w-Al₀.₆₇Sc₀.₃₃N(0001) capacitor (Pt(111) electrodes, shorted, V = 0), 8 cation planes thick, ordered alloy (minority cations in zigzag chains), epitaxially strained fcc Pt, ideally abrupt interfaces, single polar domain, Al as the top electrode's first atomic plane, P down, away from the top interface | HSE06 band edges on the r²SCAN+rVV10 line-up (remark: this method missed its lab check; an electrode reconstructed) | electron Schottky barrier height with polarization pointing away from the interface 2.50 eV | n-type Schottky barrier with polarisation pointing towards the interface 2.53 eV | Schottky barrier for holes Φ_Bp (P away from the contact) 1.74 eV | hole SBH at the interface on the head side of the polarization vector 1.71 eV
a shorted capacitor of polar (Pca21) Hf0.5Zr0.5O2 (001) between Mo(110) electrodes, 8 cation planes thick, ordered alloy, bcc Mo strained to fit the film, abrupt single-domain model, polarization counted from cubic fluorite, with Mo in place of all the outermost cations and 1 O added for each outermost cation at its top interface, polarized toward the top interface | r²SCAN+rVV10 (remark: the same calculation in HSE06 missed its lab check) | electron Schottky barrier height with polarization pointing away from the interface 1.64 eV | n-type Schottky barrier with polarisation pointing towards the interface 2.35 eV | Schottky barrier for holes Φ_Bp (P away from the contact) 2.98 eV | hole SBH at the interface on the head side of the polarization vector 2.27 eV
polar orthorhombic Hf₀.₅Zr₀.₅O₂(111) thin film (space group Pca2_1) with iridium (111) top and bottom electrodes shorted together, 6 cation planes thick, ordered alloy, fcc Ir strained to fit the film, abrupt single-domain model, polarization counted from cubic fluorite, with 1/2 F added for each outermost cation at its top interface, polarized toward the top interface | LDA on r²SCAN+rVV10 geometries (remark: the same calculation in HSE06 missed its lab check) | electron Schottky barrier height with polarization pointing away from the interface 1.84 eV | n-type Schottky barrier with polarisation pointing towards the interface 2.08 eV | Schottky barrier for holes Φ_Bp (P away from the contact) 2.18 eV | hole SBH at the interface on the head side of the polarization vector 1.95 eV
a shorted capacitor of tetragonal (P4mm) PbTiO3 (001) between Ag(001) electrodes, 16 cation planes thick, ending in TiO2 below and PbO above, fcc Ag strained to fit the film, abrupt single-domain model, polarized toward the top interface, reached by spontaneous reversal from the opposite polarity | HSE06 band edges on the r²SCAN+rVV10 line-up (remark: this method missed its lab check; the electrode is strained by up to 5.0%; sensitive to the k-mesh; a band edge is near the Fermi level in r2SCAN+rVV10, so carriers may spill into the film) | electron Schottky barrier height with polarization pointing away from the interface 1.52 eV | n-type Schottky barrier with polarisation pointing towards the interface 0.63 eV | Schottky barrier for holes Φ_Bp (P away from the contact) 1.37 eV | hole SBH at the interface on the head side of the polarization vector 2.26 eV
a shorted capacitor of polar (Pca21) Hf0.5Zr0.5O2 (001) between RuAl(110) electrodes, 10 cation planes thick, ordered alloy, CsCl-type RuAl strained to fit the film, abrupt single-domain model, polarization counted from cubic fluorite | RPBE on r²SCAN+rVV10 geometries (remark: the same calculation in HSE06 missed its lab check) | electron Schottky barrier height with polarization pointing away from the interface 1.45 eV | n-type Schottky barrier with polarisation pointing towards the interface 1.51 eV | Schottky barrier for holes Φ_Bp (P away from the contact) 2.70 eV | hole SBH at the interface on the head side of the polarization vector 2.64 eV
a shorted capacitor of wurtzite Al0.67Sc0.33N (0001) between Ru(0001) electrodes, 8 cation planes thick, ordered alloy with zigzag chains of the rarer cation, hcp Ru strained to fit the film, abrupt single-domain model, with 1 N added for each outermost cation at its top interface, polarized away from the top interface | PBEsol with a finer k-mesh on r²SCAN+rVV10 geometries (remark: the same calculation in HSE06 missed its lab check) | electron Schottky barrier height with polarization pointing away from the interface 2.06 eV | n-type Schottky barrier with polarisation pointing towards the interface 1.29 eV | Schottky barrier for holes Φ_Bp (P away from the contact) 0.55 eV | hole SBH at the interface on the head side of the polarization vector 1.32 eV
w-Al₀.₆₇Sc₀.₃₃N(0001) capacitor (Mo(110) electrodes, shorted, V = 0), 8 cation planes thick, ordered alloy with zigzag chains of the rarer cation, bcc Mo strained to fit the film, single domain, with 1/3 F added for each outermost cation at its top interface, polarized away from the top interface | r²SCAN+rVV10 (remark: the same calculation in HSE06 missed its lab check; an interface reacted) | electron Schottky barrier height with polarization pointing away from the interface 1.09 eV | n-type Schottky barrier with polarisation pointing towards the interface 1.39 eV | Schottky barrier for holes Φ_Bp (P away from the contact) 2.16 eV | hole SBH at the interface on the head side of the polarization vector 1.86 eV
TiN/o-Hf₀.₅Zr₀.₅O₂/TiN stack in short circuit ((001)-oriented Pca2_1 film, Ti-terminated (111) electrodes), thickness 8 cation planes, ordered alloy, rock-salt TiN strained to the film's in-plane lattice, abrupt single-domain, P relative to the cubic fluorite reference, Al in place of the metal of the top interface's first electrode plane, P oriented toward the top interface | RPBE on r²SCAN+rVV10 geometries (remark: the same calculation in HSE06 missed its lab check; electrons in the film probably pin an interface's barrier; the film became distorted at an interface) | electron Schottky barrier height with polarization pointing away from the interface 0.87 eV | n-type Schottky barrier with polarisation pointing towards the interface 0.22 eV | Schottky barrier for holes Φ_Bp (P away from the contact) 3.28 eV | hole SBH at the interface on the head side of the polarization vector 3.93 eV